Computed values

According to PBE+D3(BJ), a sheet of Bi2Sb2Se3Te3 (Cm) (1 layer) (remark: doubtful) has an electron affinity χ of 4.80 eV.
At the LDA level, a neutral vacant zinc site (next to 1 Se and 3 Te) in ordered ZnSe0.5Te0.5 (R3m) (28-atom supercell, referenced to the pure elements) (remark: doubtful: it includes the strain energy of another functional's geometry) shows a defect formation energy of 2.38 eV.